Relaxed structures from a DFT study of these cases:
- hydridodimethylaluminium adsorbed on a full inhibitor layer of aniline (bound by aniline → C6H6N* + ½ H2; 5.4 per nm²) on bare Cu(111)
- the reaction AlHMe2 → AlMe2* + H* (AlHMe2 = hydridodimethylaluminium) at a full inhibitor layer of aniline (bound by aniline → C6H6N* + ½ H2; 5.4 per nm²) on bare Cu(111)
- the reaction AlHMe2 → AlHMe* + Me* (AlHMe2 = hydridodimethylaluminium) at a full inhibitor layer of aniline (bound by aniline → C6H6N* + ½ H2; 5.4 per nm²) on bare Cu(111)
- the reaction [C6H6N]* + AlHMe2 → Me* + [C6H6N]AlHMe (AlHMe2 = hydridodimethylaluminium) at a full inhibitor layer of aniline (bound by aniline → C6H6N* + ½ H2; 5.4 per nm²) on bare Cu(111)
- hydridodimethylaluminium adsorbed on a full inhibitor layer of aniline (bound by aniline → C6H6N* + ½ H2; 5.4 per nm²), less one molecule per cell, on bare Cu(111)
- the reaction AlHMe2 → AlMe2* + H* (AlHMe2 = hydridodimethylaluminium) at a full inhibitor layer of aniline (bound by aniline → C6H6N* + ½ H2; 5.4 per nm²), less one molecule per cell, on bare Cu(111)

They can include metastable forms and reference structures, such as a clean host or a free molecule. Learned potentials proposed many of the starting structures, and made any amorphous part.

A slab (AlC50Cu108H55N8), relaxed in r2SCAN+rVV10 with the first 54 atoms held:
222
Lattice="13.0813 0 0 -6.5407 11.3288 0 0 0 30" pbc="T T F"
Cu 2.907 0 6
Cu 7.267 0 6
Cu 11.628 0 6
Cu 0.727 1.259 6
Cu 5.087 1.259 6
Cu 9.448 1.259 6
Cu -1.454 2.518 6
Cu 2.907 2.518 6
Cu 7.267 2.518 6
Cu 0.727 3.776 6
Cu 5.087 3.776 6
Cu 9.448 3.776 6
Cu -1.454 5.035 6
Cu 2.907 5.035 6
Cu 7.267 5.035 6
Cu -3.634 6.294 6
Cu 0.727 6.294 6
Cu 5.087 6.294 6
Cu -1.454 7.553 6
Cu 2.907 7.553 6
Cu 7.267 7.553 6
Cu -3.634 8.811 6
Cu 0.727 8.811 6
Cu 5.087 8.811 6
Cu -5.814 10.07 6
Cu -1.453 10.07 6
Cu 2.907 10.07 6
Cu 1.454 0 8.056
Cu 5.814 0 8.056
Cu 10.174 0 8.056
Cu -0.727 1.259 8.056
Cu 3.634 1.259 8.056
Cu 7.994 1.259 8.056
Cu 1.454 2.518 8.056
Cu 5.814 2.518 8.056
Cu 10.174 2.518 8.056
Cu -0.727 3.776 8.056
Cu 3.634 3.776 8.056
Cu 7.994 3.776 8.056
Cu -2.907 5.035 8.056
Cu 1.454 5.035 8.056
Cu 5.814 5.035 8.056
Cu -0.727 6.294 8.056
Cu 3.634 6.294 8.056
Cu 7.994 6.294 8.056
Cu -2.907 7.553 8.056
Cu 1.454 7.553 8.056
Cu 5.814 7.553 8.056
Cu -5.087 8.811 8.056
Cu -0.727 8.811 8.056
Cu 3.634 8.811 8.056
Cu -2.907 10.07 8.056
Cu 1.454 10.07 8.056
Cu 5.814 10.07 8.056
Cu 8.682 0.004 10.064
Cu 6.528 1.212 10.088
Cu 2.173 1.284 10.143
Cu 10.898 1.257 10.098
Cu 4.346 2.503 10.089
Cu 8.715 2.523 10.085
Cu 6.489 3.75 10.094
Cu 10.894 3.747 10.089
Cu 2.184 3.779 10.114
Cu 0.016 5.044 10.078
Cu 4.326 5.006 10.137
Cu 8.745 4.997 10.131
Cu -2.226 6.278 10.095
Cu 2.192 6.317 10.124
Cu 6.56 6.274 10.088
Cu 0.025 7.545 10.132
Cu 4.369 7.54 10.078
Cu -2.193 8.792 10.07
Cu 2.172 8.8 10.078
Cu -0.04 10.044 10.13
Cu 4.386 10.04 10.064
Cu -4.353 10.056 10.114
Cu -6.518 11.321 10.096
Cu -2.229 11.306 10.125
Cu -0.022 2.476 10.158
Cu 8.72 7.544 10.153
Cu 6.539 8.747 10.166
Cu -1.434 5.039 12.022
Cu -1.443 7.5 12.041
Cu 2.919 10.158 11.976
Cu 11.632 0.007 12.062
Cu 5.084 1.217 12.062
Cu 9.417 1.225 12.083
Cu 7.256 2.446 12.063
Cu 0.716 3.761 12.072
Cu 7.258 4.927 12.051
Cu 5.121 6.249 12.055
Cu 3.024 7.659 12.129
Cu -1.554 10.031 12.15
Cu 7.261 10.015 12.073
Cu 2.826 0.08 12.202
Cu -1.452 2.532 12.234
Cu 2.964 2.616 12.184
Cu 5.117 3.741 12.247
Cu 9.429 3.665 12.236
Cu 2.845 5.161 12.188
Cu 9.434 6.216 12.246
Cu 0.703 6.3 12.241
Cu -3.617 8.788 12.17
Cu 0.79 8.799 12.179
Cu 5.152 8.818 12.231
Cu 0.678 11.309 12.228
Cu 0.692 1.242 12.28
Cu 7.274 7.435 12.292
N 10.762 3.307 13.848
N 1.883 5.99 13.829
N 3.888 8.594 13.768
N -2.624 9.368 13.832
N 0.546 10.062 13.757
N 1.817 0.747 13.881
N 3.982 3.338 13.851
H 7.239 4.261 13.936
N 8.36 6.762 13.89
H -2.329 4.311 14.041
H -1.51 6.87 13.999
H 3.4 9.471 13.965
H -0.365 9.644 13.953
H 3.525 4.211 14.111
H 2.324 6.879 14.059
H 7.132 9.648 14.084
H 5.256 0.953 14.212
H 2.271 1.607 14.185
H 0.705 3.586 14.245
H -4.314 7.622 14.25
H -3.058 10.229 14.161
H 11.591 0.778 14.364
H 5.108 6.237 14.356
H 8.328 0.98 14.551
C 7.578 4.652 14.903
C 1.505 0.035 15.049
C 8.131 5.933 15
C -1.689 7.373 14.956
C 4.28 8.118 15.03
C -2.261 8.651 14.987
C -5.642 10.104 15.032
C 1.074 10.339 15.037
C 4.963 1.473 15.129
C 4.332 2.721 15.059
C 10.892 2.684 15.099
C 1.545 5.408 15.057
C 11.361 1.374 15.249
C 0.955 4.146 15.152
C 4.882 6.871 15.217
C 8.197 0.241 15.34
H 0.425 8.46 15.842
H 7.011 2.84 15.884
C 7.424 3.833 16.01
H 3.588 9.891 16.023
H -0.917 5.714 16.06
C -1.353 6.702 16.122
H 6.762 8.416 16.144
C 0.864 9.421 16.074
H 3.533 4.325 16.247
H 10.248 4.43 16.163
H 2.283 7.075 16.205
C 4.03 8.912 16.158
C 7.214 9.396 16.2
C 1.844 0.567 16.303
H 2.319 1.537 16.349
C 4.014 3.358 16.27
C 10.626 3.421 16.262
C 1.828 6.094 16.25
C 8.481 6.373 16.287
C -2.489 9.217 16.25
H -2.951 10.192 16.309
C 5.238 0.885 16.351
H 0.227 2.609 16.433
C 0.675 3.588 16.387
H -4.176 7.361 16.407
H -0.82 11.249 16.383
C 11.595 0.848 16.51
C 5.186 6.428 16.496
H 5.648 5.46 16.622
H 5.445 11.173 16.597
C 8.489 0.568 16.656
H 8.882 1.55 16.877
C 7.788 4.283 17.274
C 8.303 5.567 17.402
C -1.567 7.288 17.364
C 4.331 8.461 17.43
C -2.14 8.552 17.415
C 1.171 9.749 17.384
C -5.526 9.937 17.436
C 4.877 1.506 17.544
C 4.267 2.755 17.491
C 10.858 2.89 17.52
C 1.544 5.531 17.484
C -4.95 11.201 17.476
C 0.965 4.271 17.564
C 4.905 7.209 17.611
C 11.358 1.601 17.656
C 1.704 10.998 17.687
H 7.696 3.628 18.131
H 0.984 9.022 18.167
H -1.294 6.757 18.268
H 4.118 9.103 18.279
H 7.368 9.375 18.344
H 1.867 0.324 18.423
H 3.944 3.266 18.394
H 10.648 3.497 18.395
H 8.596 5.948 18.375
H 1.783 6.09 18.383
H -2.332 9.034 18.369
H 5.025 0.975 18.479
H 0.734 3.819 18.522
H 11.558 1.179 18.634
H 5.143 6.846 18.603
H 1.916 11.281 18.711
H 6.171 5.037 19.47
H 7.432 2.057 19.958
Al 5.977 2.614 20.29
C 5.7 4.546 20.324
H 4.647 4.837 20.344
H 3.617 1.641 20.639
H 4.814 0.36 20.857
C 4.615 1.42 21.028
H 6.166 4.968 21.223
H 4.557 1.562 22.114

A slab (AlC50Cu108H55N8), relaxed in r2SCAN+rVV10 with the first 54 atoms held:
222
Lattice="13.0813 0 0 -6.5407 11.3288 0 0 0 30" pbc="T T F"
Cu 2.907 0 6
Cu 7.267 0 6
Cu 11.628 0 6
Cu 0.727 1.259 6
Cu 5.087 1.259 6
Cu 9.448 1.259 6
Cu -1.454 2.518 6
Cu 2.907 2.518 6
Cu 7.267 2.518 6
Cu 0.727 3.776 6
Cu 5.087 3.776 6
Cu 9.448 3.776 6
Cu -1.454 5.035 6
Cu 2.907 5.035 6
Cu 7.267 5.035 6
Cu -3.634 6.294 6
Cu 0.727 6.294 6
Cu 5.087 6.294 6
Cu -1.454 7.553 6
Cu 2.907 7.553 6
Cu 7.267 7.553 6
Cu -3.634 8.811 6
Cu 0.727 8.811 6
Cu 5.087 8.811 6
Cu -5.814 10.07 6
Cu -1.453 10.07 6
Cu 2.907 10.07 6
Cu 1.454 0 8.056
Cu 5.814 0 8.056
Cu 10.174 0 8.056
Cu -0.727 1.259 8.056
Cu 3.634 1.259 8.056
Cu 7.994 1.259 8.056
Cu 1.454 2.518 8.056
Cu 5.814 2.518 8.056
Cu 10.174 2.518 8.056
Cu -0.727 3.776 8.056
Cu 3.634 3.776 8.056
Cu 7.994 3.776 8.056
Cu -2.907 5.035 8.056
Cu 1.454 5.035 8.056
Cu 5.814 5.035 8.056
Cu -0.727 6.294 8.056
Cu 3.634 6.294 8.056
Cu 7.994 6.294 8.056
Cu -2.907 7.553 8.056
Cu 1.454 7.553 8.056
Cu 5.814 7.553 8.056
Cu -5.087 8.811 8.056
Cu -0.727 8.811 8.056
Cu 3.634 8.811 8.056
Cu -2.907 10.07 8.056
Cu 1.454 10.07 8.056
Cu 5.814 10.07 8.056
Cu 8.68 0.005 10.067
Cu 6.527 1.212 10.091
Cu 2.172 1.282 10.14
Cu 10.898 1.256 10.1
Cu 4.347 2.502 10.084
Cu 8.716 2.521 10.085
Cu 10.895 3.746 10.091
Cu 2.183 3.78 10.109
Cu 6.492 3.75 10.094
Cu 0.017 5.046 10.078
Cu 4.327 5.007 10.133
Cu 8.745 4.996 10.13
Cu -2.225 6.278 10.095
Cu 2.192 6.319 10.12
Cu 6.561 6.273 10.089
Cu 0.024 7.548 10.133
Cu 4.369 7.541 10.078
Cu -2.193 8.791 10.069
Cu 2.17 8.803 10.08
Cu -0.04 10.047 10.133
Cu 4.386 10.04 10.064
Cu -4.352 10.055 10.114
Cu -6.519 11.319 10.098
Cu -2.229 11.306 10.126
Cu -0.023 2.475 10.159
Cu 8.72 7.542 10.153
Cu 6.541 8.746 10.165
Cu -1.43 5.037 12.023
Cu -1.441 7.5 12.041
Cu 2.916 10.161 11.979
Cu 11.632 0.006 12.064
Cu 5.083 1.216 12.064
Cu 9.417 1.224 12.088
Cu 7.257 2.446 12.065
Cu 0.716 3.762 12.071
Cu 7.258 4.926 12.056
Cu 5.122 6.248 12.053
Cu 3.022 7.665 12.127
Cu -1.555 10.029 12.15
Cu 7.263 10.012 12.075
Cu 2.825 0.077 12.201
Cu -1.451 2.53 12.241
Cu 2.959 2.609 12.168
Cu 5.12 3.74 12.235
Cu 9.432 3.66 12.234
Cu 2.845 5.164 12.179
Cu 9.439 6.206 12.242
Cu 0.705 6.309 12.239
Cu -3.619 8.781 12.167
Cu 0.786 8.813 12.182
Cu 5.155 8.817 12.225
Cu 0.676 11.312 12.242
Cu 0.691 1.239 12.282
Cu 7.278 7.43 12.299
N 3.967 3.322 13.813
N 1.89 5.999 13.821
N 3.898 8.593 13.766
N -2.625 9.353 13.824
N 0.513 10.099 13.791
N 1.823 0.754 13.88
N 10.76 3.293 13.859
N 8.378 6.73 13.891
H 7.296 4.212 13.959
H -1.527 6.844 13.993
H 3.419 9.472 13.971
H -0.363 9.606 13.97
H 3.512 4.197 14.07
H -2.345 4.297 14.051
H 2.338 6.884 14.052
H 7.152 9.654 14.088
H 5.185 0.902 14.237
H 2.279 1.615 14.178
H 0.702 3.599 14.233
H -4.297 7.594 14.246
H -3.06 10.212 14.157
H 5.111 6.222 14.323
H 11.607 0.77 14.38
H 8.237 1.022 14.635
C 7.608 4.622 14.927
C -1.686 7.357 14.948
C 4.326 2.725 15.034
C 1.552 5.416 15.048
C 8.154 5.908 15.01
C 4.312 8.11 15.018
C -2.25 8.639 14.979
C -5.618 10.109 15.036
C 1.524 0.042 15.051
C 4.931 1.469 15.137
C 10.893 2.673 15.111
C 0.958 4.156 15.14
C 1.046 10.344 15.063
C 4.906 6.859 15.189
C 11.375 1.366 15.264
C 8.163 0.247 15.395
H 0.438 8.428 15.816
H 7 2.841 15.939
C 7.426 3.83 16.05
H 3.665 9.887 16.026
H -0.916 5.699 16.054
C -1.342 6.691 16.115
H 6.807 8.414 16.148
C 0.891 9.378 16.067
C 4.041 3.414 16.222
H 3.577 4.388 16.164
H 10.233 4.414 16.176
C 1.845 6.095 16.242
H 2.311 7.07 16.196
C 4.092 8.9 16.154
C -2.458 9.215 16.24
C 7.252 9.397 16.203
C 1.871 0.575 16.303
H 2.345 1.546 16.35
C 10.623 3.41 16.274
C 8.498 6.367 16.292
H -2.91 10.195 16.297
C 5.217 0.927 16.384
H 0.238 2.613 16.419
C 0.685 3.593 16.375
H -4.154 7.354 16.399
C 11.628 0.85 16.525
C 5.228 6.407 16.46
H -0.867 11.279 16.451
H 5.683 5.436 16.573
H 5.495 11.182 16.614
C 8.548 0.507 16.697
H 8.955 1.477 16.945
C 7.761 4.308 17.313
C 8.296 5.586 17.42
C -1.538 7.288 17.355
C 4.406 8.439 17.421
C -2.101 8.557 17.406
C 1.332 9.616 17.354
C -5.481 9.937 17.438
C 4.337 2.874 17.46
C 10.874 2.889 17.533
C 1.564 5.529 17.475
C -4.911 11.204 17.476
C 4.916 1.616 17.553
C 0.982 4.271 17.553
C 4.97 7.18 17.585
C 11.397 1.607 17.67
C 1.896 10.851 17.681
H 1.257 8.827 18.094
H 7.612 3.688 18.188
H -1.258 6.762 18.261
H 4.215 9.074 18.28
H 7.426 9.372 18.346
H 1.916 0.324 18.421
H 4.098 3.443 18.353
H 10.668 3.499 18.406
H 8.575 5.986 18.389
H 1.812 6.08 18.377
H -2.263 9.052 18.357
H 5.121 1.161 18.512
H 0.76 3.814 18.51
H 11.626 1.199 18.648
H 5.225 6.807 18.57
H 2.434 10.993 18.618
H -0.794 10.602 19.589
H 6.828 2.321 19.803
H 8.553 1.963 19.868
Al 0.681 11.082 19.962
C 7.574 1.663 20.254
H 1.891 8.802 20.388
C 1.851 9.785 20.865
H 2.881 10.143 20.963
H 7.585 1.878 21.329
H 1.487 9.613 21.885

A slab (AlC50Cu108H55N8), relaxed in r2SCAN+rVV10 with the first 54 atoms held:
222
Lattice="13.0813 0 0 -6.5407 11.3288 0 0 0 30" pbc="T T F"
Cu 2.907 0 6
Cu 7.267 0 6
Cu 11.628 0 6
Cu 0.727 1.259 6
Cu 5.087 1.259 6
Cu 9.448 1.259 6
Cu -1.454 2.518 6
Cu 2.907 2.518 6
Cu 7.267 2.518 6
Cu 0.727 3.776 6
Cu 5.087 3.776 6
Cu 9.448 3.776 6
Cu -1.454 5.035 6
Cu 2.907 5.035 6
Cu 7.267 5.035 6
Cu -3.634 6.294 6
Cu 0.727 6.294 6
Cu 5.087 6.294 6
Cu -1.454 7.553 6
Cu 2.907 7.553 6
Cu 7.267 7.553 6
Cu -3.634 8.811 6
Cu 0.727 8.811 6
Cu 5.087 8.811 6
Cu -5.814 10.07 6
Cu -1.453 10.07 6
Cu 2.907 10.07 6
Cu 1.454 0 8.056
Cu 5.814 0 8.056
Cu 10.174 0 8.056
Cu -0.727 1.259 8.056
Cu 3.634 1.259 8.056
Cu 7.994 1.259 8.056
Cu 1.454 2.518 8.056
Cu 5.814 2.518 8.056
Cu 10.174 2.518 8.056
Cu -0.727 3.776 8.056
Cu 3.634 3.776 8.056
Cu 7.994 3.776 8.056
Cu -2.907 5.035 8.056
Cu 1.454 5.035 8.056
Cu 5.814 5.035 8.056
Cu -0.727 6.294 8.056
Cu 3.634 6.294 8.056
Cu 7.994 6.294 8.056
Cu -2.907 7.553 8.056
Cu 1.454 7.553 8.056
Cu 5.814 7.553 8.056
Cu -5.087 8.811 8.056
Cu -0.727 8.811 8.056
Cu 3.634 8.811 8.056
Cu -2.907 10.07 8.056
Cu 1.454 10.07 8.056
Cu 5.814 10.07 8.056
Cu 10.901 3.763 10.045
Cu 8.678 0.025 10.093
Cu 13.073 0.009 10.139
Cu 6.528 1.2 10.097
Cu 10.865 1.224 10.053
Cu 0.048 2.492 10.053
Cu 4.352 2.499 10.085
Cu 8.728 2.488 10.07
Cu 6.502 3.741 10.096
Cu 2.201 3.787 10.116
Cu 4.33 5.008 10.139
Cu 8.722 5.027 10.094
Cu 0.009 5.052 10.107
Cu -2.227 6.275 10.123
Cu 2.192 6.324 10.142
Cu 6.542 6.294 10.083
Cu 4.359 7.547 10.09
Cu -2.189 8.78 10.075
Cu 2.178 8.814 10.108
Cu -0.029 10.038 10.14
Cu 4.386 10.044 10.087
Cu -4.36 10.057 10.115
Cu -2.231 11.294 10.12
Cu 2.177 1.276 10.153
Cu 0.027 7.538 10.151
Cu 8.712 7.553 10.157
Cu 6.533 8.759 10.168
Cu -1.371 2.485 11.943
Cu 7.253 2.425 12.04
Cu 9.473 3.74 12.047
Cu 7.232 4.965 12.028
Cu 2.897 10.191 12.01
Cu 5.072 1.199 12.057
Cu 0.726 3.737 12.059
Cu -1.461 4.99 12.093
Cu 5.106 6.248 12.066
Cu -1.442 7.479 12.069
Cu -1.558 10.017 12.141
Cu 7.247 10.026 12.082
Cu 11.613 0.027 12.187
Cu 2.811 0.07 12.203
Cu 2.966 2.598 12.178
Cu 5.124 3.731 12.238
Cu 2.851 5.15 12.202
Cu 3.023 7.666 12.171
Cu -3.622 8.786 12.176
Cu 0.785 8.77 12.207
Cu 5.156 8.793 12.239
Cu 9.41 6.237 12.272
Cu 0.707 6.269 12.291
Cu 7.261 7.453 12.303
Cu 0.665 11.274 12.266
Cu 0.675 1.244 12.362
Cu 9.489 1.326 12.351
H 3.586 11.274 13.115
C 8.73 2.592 13.848
N 3.989 3.291 13.835
N 3.941 8.525 13.815
N -2.604 9.385 13.828
N 0.567 9.993 13.789
N 1.864 0.733 13.913
H 8.754 3.69 13.887
N 1.912 5.912 13.889
N 8.296 6.861 13.928
H 7.656 2.348 13.981
H 3.485 9.424 13.976
H -0.394 9.685 13.954
H 3.524 4.159 14.099
H 6.829 4.585 14.115
H -1.18 4.79 14.14
H 2.346 6.805 14.119
H -1.502 6.896 14.131
H 7.088 9.685 14.116
H -3.044 10.255 14.125
H 5.215 0.876 14.213
H 2.347 1.578 14.211
Al 11.06 2.294 14.206
H 0.876 3.459 14.283
H -4.323 7.709 14.253
H 5.044 6.148 14.507
C -1.908 4.194 14.714
H 10.234 4.749 14.748
H 8.235 0.761 14.908
H 9.084 2.343 14.867
C 4.361 2.684 15.046
C 7.346 4.878 15.035
C -2.247 8.717 15.019
C 1.536 0.029 15.08
C 4.982 1.434 15.124
C 1.609 5.303 15.117
C 8.053 6.081 15.069
C -1.687 7.44 15.06
C 4.311 8.086 15.097
C -5.644 10.114 15.061
C 1.096 10.085 15.109
C 1.071 4.019 15.201
C 4.857 6.826 15.342
H 11.686 0.279 15.486
N 11.297 1.203 15.639
H 0.59 8.078 15.618
C 1.598 11.281 15.602
H -1.499 4.193 15.723
C 0.942 9.024 15.997
H 3.685 9.924 16.024
H 6.755 3.098 16.071
C 7.265 4.049 16.147
H 3.606 4.315 16.222
H 6.791 8.407 16.165
C 4.098 8.937 16.194
C -2.479 9.352 16.245
C 7.255 9.38 16.223
H -2.927 10.332 16.241
C 1.907 0.542 16.336
C 4.083 3.347 16.252
H -0.895 5.871 16.278
C 1.88 5.97 16.326
C 8.56 6.481 16.317
C -1.358 6.844 16.271
H 2.35 6.943 16.301
C 5.306 0.881 16.356
H 2.403 1.501 16.387
H 0.292 2.476 16.448
C 0.745 3.456 16.424
H -4.017 7.431 16.398
H -0.769 11.239 16.394
C 5.14 6.429 16.641
H 10.143 3.367 16.822
H 5.555 5.451 16.815
C 8.365 0.134 16.959
C 11.191 1.478 16.997
H 8.683 1.1 17.326
C 7.804 4.444 17.362
C 8.428 5.685 17.441
C 1.179 9.193 17.352
C 5.031 1.551 17.542
C 10.596 2.651 17.492
C 4.415 2.795 17.477
C 1.571 5.396 17.549
C -1.592 7.489 17.476
C 4.369 8.526 17.487
C -2.163 8.754 17.452
C -5.415 9.884 17.452
C -4.847 11.15 17.5
C 0.98 4.139 17.611
H 5.556 10.963 17.58
C 4.89 7.262 17.723
C 1.596 10.422 17.849
C 11.661 0.554 17.939
H 1.033 8.352 18.019
H 7.722 3.797 18.228
H 4.169 9.207 18.306
H 2 0.255 18.446
H 4.187 3.35 18.381
H 8.839 6.039 18.381
H -1.33 7.004 18.409
H -2.369 9.291 18.372
H 7.519 9.298 18.352
H 5.298 1.103 18.491
H 1.799 5.944 18.457
H 0.709 3.687 18.558
H 5.111 6.926 18.729
C 10.529 2.895 18.857
H 1.76 10.567 18.91
H 10.069 3.816 19.198
C 11.581 0.797 19.3
C 11.026 1.981 19.779
H 11.962 0.053 19.992
H 10.97 2.178 20.842

A slab (AlC50Cu108H55N8), relaxed in r2SCAN+rVV10 with the first 54 atoms held:
222
Lattice="13.0813 0 0 -6.5407 11.3288 0 0 0 30" pbc="T T F"
Cu 2.907 0 6
Cu 7.267 0 6
Cu 11.628 0 6
Cu 0.727 1.259 6
Cu 5.087 1.259 6
Cu 9.448 1.259 6
Cu -1.454 2.518 6
Cu 2.907 2.518 6
Cu 7.267 2.518 6
Cu 0.727 3.776 6
Cu 5.087 3.776 6
Cu 9.448 3.776 6
Cu -1.454 5.035 6
Cu 2.907 5.035 6
Cu 7.267 5.035 6
Cu -3.634 6.294 6
Cu 0.727 6.294 6
Cu 5.087 6.294 6
Cu -1.454 7.553 6
Cu 2.907 7.553 6
Cu 7.267 7.553 6
Cu -3.634 8.811 6
Cu 0.727 8.811 6
Cu 5.087 8.811 6
Cu -5.814 10.07 6
Cu -1.453 10.07 6
Cu 2.907 10.07 6
Cu 1.454 0 8.056
Cu 5.814 0 8.056
Cu 10.174 0 8.056
Cu -0.727 1.259 8.056
Cu 3.634 1.259 8.056
Cu 7.994 1.259 8.056
Cu 1.454 2.518 8.056
Cu 5.814 2.518 8.056
Cu 10.174 2.518 8.056
Cu -0.727 3.776 8.056
Cu 3.634 3.776 8.056
Cu 7.994 3.776 8.056
Cu -2.907 5.035 8.056
Cu 1.454 5.035 8.056
Cu 5.814 5.035 8.056
Cu -0.727 6.294 8.056
Cu 3.634 6.294 8.056
Cu 7.994 6.294 8.056
Cu -2.907 7.553 8.056
Cu 1.454 7.553 8.056
Cu 5.814 7.553 8.056
Cu -5.087 8.811 8.056
Cu -0.727 8.811 8.056
Cu 3.634 8.811 8.056
Cu -2.907 10.07 8.056
Cu 1.454 10.07 8.056
Cu 5.814 10.07 8.056
Cu 8.703 0.004 10.046
Cu 10.9 3.74 10.05
Cu 0.017 0.006 10.128
Cu 6.516 1.236 10.057
Cu 10.882 1.224 10.058
Cu 0.029 2.486 10.078
Cu 4.343 2.496 10.092
Cu 8.721 2.52 10.05
Cu 6.5 3.745 10.099
Cu 2.201 3.783 10.114
Cu 0.001 5.044 10.103
Cu 4.333 5.016 10.13
Cu 8.717 5.039 10.081
Cu -2.216 6.296 10.091
Cu 2.195 6.323 10.14
Cu 6.547 6.304 10.083
Cu 4.356 7.56 10.095
Cu -2.188 8.791 10.105
Cu 2.157 8.801 10.114
Cu -0.04 10.013 10.147
Cu -4.353 10.061 10.124
Cu 4.398 10.058 10.1
Cu 2.169 1.273 10.186
Cu 0.028 7.53 10.155
Cu -4.356 7.556 10.187
Cu 6.535 8.769 10.167
Cu -2.224 11.273 10.153
Cu -1.41 2.466 12.019
Cu 7.214 4.988 12.027
Cu 2.905 10.182 11.991
Cu 0.706 11.301 12.048
Cu 5.099 1.188 12.053
Cu 9.467 1.283 12.112
Cu 7.275 2.456 12.062
Cu 0.713 3.715 12.056
Cu 9.423 3.732 12.093
Cu -1.479 4.987 12.071
Cu 5.101 6.274 12.062
Cu -1.423 7.488 12.068
Cu 7.268 10.037 12.087
Cu 11.631 0.043 12.196
Cu 2.827 0.055 12.223
Cu 2.963 2.59 12.192
Cu 5.115 3.736 12.216
Cu 2.865 5.142 12.187
Cu 0.695 6.213 12.25
Cu 3.026 7.685 12.186
Cu -3.563 8.814 12.209
Cu 5.16 8.842 12.245
Cu 9.405 6.275 12.314
Cu 7.265 7.475 12.292
Cu 0.782 8.83 12.284
Cu -1.422 10.004 12.311
Cu 0.66 1.249 12.529
H 10.167 4.96 12.971
C 8.566 2.361 13.692
N 4.012 3.306 13.83
N 1.926 5.86 13.848
N 4.004 8.624 13.823
N 8.237 6.933 13.945
N -2.542 9.341 13.895
N 1.964 0.69 13.973
H 6.936 4.544 14.015
H 2.289 6.794 14.046
H 3.479 9.482 14.004
H 9.163 1.558 14.143
H 7.549 2.189 14.083
H 8.907 3.286 14.148
H 3.566 4.18 14.102
H -1.579 6.774 14.11
H 1.639 11.24 14.081
H 5.196 0.873 14.152
N 0.834 8.728 14.179
H 7.179 9.655 14.162
H -2.962 10.211 14.216
H 2.477 1.517 14.268
Al 11.694 1.768 14.34
H -1.112 4.382 14.275
H -4.422 7.788 14.299
H 1.08 3.361 14.421
H 5.196 6.274 14.424
H 0.448 7.85 14.51
C -1.677 3.658 14.868
H 10.374 4.007 14.923
C 4.406 2.692 15.028
C 7.418 4.842 14.953
C 8.057 6.08 15.04
C 5.001 1.428 15.076
C 1.673 5.301 15.113
C -1.726 7.303 15.057
C 4.334 8.134 15.093
C -2.217 8.615 15.056
C -5.553 10.073 15.111
C 1.514 10.869 15.098
C -4.892 11.304 15.137
C 1.041 9.556 15.244
C 1.23 3.993 15.296
C 4.934 6.888 15.288
H 5.415 11.18 15.835
N 11.582 0.794 15.868
H 6.854 3.023 15.935
H -1.27 3.699 15.877
C 7.338 3.984 16.041
H 8.722 1.336 16.062
H 3.574 9.876 16.105
C 8.361 0.327 16.196
C 4.177 3.347 16.249
H 3.722 4.327 16.245
H -1.055 5.633 16.203
C -1.447 6.637 16.241
H 2.294 7.076 16.156
H 6.805 8.397 16.218
C 4.026 8.901 16.23
C 5.344 0.846 16.286
C 1.899 6.076 16.263
C 8.541 6.449 16.306
C -2.427 9.205 16.31
C 7.304 9.354 16.275
H -2.816 10.21 16.348
H -0.751 11.193 16.291
C 2.023 0.483 16.392
H 2.533 1.435 16.444
H -4.071 7.412 16.424
C 0.948 3.506 16.566
C 5.198 6.431 16.57
C 0.827 9.111 16.569
H 0.559 2.502 16.678
H 5.67 5.472 16.702
H 0.427 8.122 16.722
H 10.189 2.971 16.803
C 11.284 1.14 17.189
C 7.841 4.358 17.278
C 8.43 5.611 17.401
C 5.116 1.508 17.488
C 4.53 2.768 17.456
C 1.635 5.583 17.529
C -1.67 7.24 17.474
C 4.264 8.421 17.508
C -2.171 8.534 17.495
C -5.362 9.85 17.504
C 1.657 11.177 17.491
C 10.595 2.31 17.553
C -4.759 11.101 17.556
C 1.138 4.294 17.693
C 4.858 7.181 17.689
C 1.131 9.9 17.659
H 5.606 10.681 17.981
H 7.752 3.684 18.122
C 11.657 0.279 18.233
H 8.463 0.471 18.338
H 5.396 1.041 18.424
H 4.341 3.314 18.374
H 8.824 5.946 18.355
H 1.817 6.221 18.387
H -1.452 6.702 18.389
H -2.364 9.041 18.435
H 3.979 9.033 18.356
H 7.55 9.272 18.405
H 2.09 0.198 18.505
H 0.905 3.901 18.676
H 5.06 6.796 18.681
H 0.958 9.506 18.656
C 10.382 2.628 18.888
H 9.867 3.552 19.124
C 11.421 0.59 19.561
C 10.798 1.783 19.909
H 5.192 11.22 20.33
H 10.624 2.039 20.947
